First-principles data

## AgSbBr4 (space group C2/c)
r2SCAN+rVV10 results
theoretical difference between the minimum direct gap and the fundamental band gap of the freestanding monolayer: 0.19 eV
IP of the freestanding monolayer: 6.51 eV
work function difference ΔΦ between the two faces of a free-standing layer: 0.00 eV
theoretical ΔE_g (free-standing 1L − bulk): 0.22 eV
areal magnetization of an isolated monolayer: 0 μB per nm²

## Bi2TeS2 (space group R3m)
r2SCAN+D3 results
theoretical difference between the minimum direct gap and the fundamental band gap of the freestanding monolayer: 0.14 eV
IP of the freestanding monolayer: 6.10 eV
work function difference ΔΦ between the two faces of a free-standing layer: 0.88 eV
theoretical ΔE_g (free-standing 1L − bulk): 0.40 eV
areal magnetization of an isolated monolayer: 0 μB per nm²

## ScTeI (space group Pmmn)
rev-vdW-DF2 results
theoretical difference between the minimum direct gap and the fundamental band gap of the freestanding monolayer: 0.02 eV
IP of the freestanding monolayer: 5.34 eV
work function difference ΔΦ between the two faces of a free-standing layer: 0.00 eV
theoretical ΔE_g (free-standing 1L − bulk): 0.15 eV
areal magnetization of an isolated monolayer: 0 μB per nm²

## BiTmTe3 (space group P21/m)
r2SCAN+D4 results
remark: 4f levels left out
theoretical difference between the minimum direct gap and the fundamental band gap of the freestanding monolayer: 0.07 eV
IP of the freestanding monolayer: 5.81 eV
work function difference ΔΦ between the two faces of a free-standing layer: 0.00 eV
theoretical ΔE_g (free-standing 1L − bulk): 0.27 eV
energy cost of exfoliation per unit area (ΔE_exf): 13.6 meV Å⁻²

## SbSe2 (space group C2/m), orbitals: Sb Se
r2SCAN+D3 results
theoretical difference between the minimum direct gap and the fundamental band gap of the freestanding monolayer: 0.49 eV
IP of the freestanding monolayer: 5.24 eV
work function difference ΔΦ between the two faces of a free-standing layer: 0.00 eV
theoretical ΔE_g (free-standing 1L − bulk): 0.44 eV
areal magnetization of an isolated monolayer: 0 μB per nm²